## (0 0 1)-oriented monoclinic CuP2 surface [P2_1/c], 13.9 Å thick film
PBE results
VBM depth below vacuum: 5.25 eV

## CuInSSe [P3m1], (11-20) surface, 4.0 Å film
PBE results
VBM depth below vacuum: 5.06 eV

## ScGe2SbSe5 [P3m1], sheet, 1 layer
LDA results
remark: doubtful
VBM depth below vacuum: 5.19 eV

## monoclinic Bi4Sb2Te9 [C2/m], nanosheet, N = 2 layers
PBE+D3 results
VBM depth below vacuum: 4.86 eV

## (1 1 0)-oriented chalcopyrite ZnGeP2 surface, 7.7 Å thick film
LDA results
VBM depth below vacuum: 5.33 eV

## HfSnS4 [Imma], (110) surface, 5.1 Å film
optB88-vdW results
VBM depth below vacuum: 6.17 eV

## monoclinic ordered Bi2S1.5Te1.5 [C2/m], nanosheet, layer number N = 1
HSE06 results
VBM depth below vacuum: 5.82 eV

## (1 0 0)-oriented orthorhombic Ba2PbAs2 surface [Cmc2_1], 8.9 Å thick film
PBEsol results
VBM depth below vacuum: 3.10 eV

## (0 1 0)-oriented orthorhombic Ta2O5 surface [Cmmm], 6.5 Å thick film
SCAN results
VBM depth below vacuum: 5.91 eV

## (11-20)-oriented rhombohedral K4BePAs surface [R3m], 5.7 Å thick film
PBE results
VBM depth below vacuum: 1.99 eV

## (1 0 0)-oriented orthorhombic MgCdZnO3 surface [Imm2], 5.0 Å thick film
PBEsol results
VBM depth below vacuum: 5.42 eV

## (1 1 0)-oriented Si surface, H-capped slab of thickness 9.6 Å
PBEsol results
VBM depth below vacuum: 4.68 eV

## Al2O3, slab model of the (100) surface, thickness t ≈ 12 Å
LAK results
VBM depth below vacuum: 7.33 eV

## (1 0 0)-oriented tetragonal In4GaAs2Bi3 surface [I-4m2], 9.2 Å thick film
r2SCAN results
VBM depth below vacuum: 4.23 eV

## In2AlN3, (100) film, about 10 Å thick (on the ordered crystal's own axes), with Ga for the outermost In
WC results
VBM depth below vacuum: 5.58 eV

## trigonal HfSeS [P3m1], nanosheet, N = 3 layers
PBE results
remark: doubtful
VBM depth below vacuum: 5.62 eV

## (1 1 1)-oriented cubic Na2Te surface [Fm-3m], 4.1 Å thick film
revPBE results
VBM depth below vacuum: 4.02 eV

## (11-20)-oriented rhombohedral ordered InP0.4As0.6 surface [R3m], 6.4 Å thick film
LDA results
VBM depth below vacuum: 5.18 eV

## MgSiAs2 [P3m1], (11-20) surface, 10.1 Å film
PBEsol results
VBM depth below vacuum: 4.73 eV

## (1 1 1)-oriented cubic Ba2Si surface [Fm-3m], 4.6 Å thick film
PBEsol results
VBM depth below vacuum: 2.16 eV

## (1 1 0)-oriented orthorhombic LaSO surface [Cmce], 10.7 Å thick film
PBEsol results
VBM depth below vacuum: 3.54 eV

## (1 0 0)-oriented monoclinic RbAuI3 surface [C2/m], 17.6 Å thick film
HSE06@PBE results
VBM depth below vacuum: 5.56 eV

## (1 1 0)-oriented chalcopyrite AgGaS2 surface, 8.2 Å thick film
PBE+D3 results
VBM depth below vacuum: 5.96 eV

## hexagonal BN [P-6m2], nanosheet, N = 3 layers
r2SCAN results
VBM depth below vacuum: 6.02 eV

## (1 0 0)-oriented tetragonal ordered CdSe0.8Te0.2 surface [I-4m2], 8.9 Å thick film
revPBE results
VBM depth below vacuum: 5.41 eV

## (0 1 0)-oriented monoclinic NbVO5 surface [Cm], 9.3 Å thick film
r2SCAN results
VBM depth below vacuum: 6.96 eV

## (1 0 0)-oriented cristobalite-like BAsO4 surface, 4.6 Å thick film
PBE results
VBM depth below vacuum: 6.38 eV

## geikielite (MgTiO3), (0001) face, 13.9 Å thick film
PBEsol results
VBM depth below vacuum: 5.93 eV

## delta-GaSe [P6_3mc], nanosheet, N = 4 layers
PBE+D3 results
remark: doubtful
VBM depth below vacuum: 5.20 eV
expt.: GaSe (phase not stated): ionisation energy 5.4 eV

## (0 1 0)-oriented orthorhombic LiInSe2 surface, 12.8 Å thick film
PBE results
VBM depth below vacuum: 6.04 eV

## (0 1 0)-oriented monoclinic ordered GeS0.2Se0.4Te0.4 surface [Cm], 8.0 Å thick film
HSEsol results
VBM depth below vacuum: 5.11 eV

## (10-10)-oriented 4H-SiC surface, H-capped slab of thickness 5.4 Å
PBEsol+D3(BJ) results
VBM depth below vacuum: 4.99 eV